Computed values

We ran PBE+D3(BJ) on the (0001) face of α-gallium oxide (space group R-3c, no. 167) (6.8 Å thick film) and found that its E_vac − E_VBM is 7.1 eV.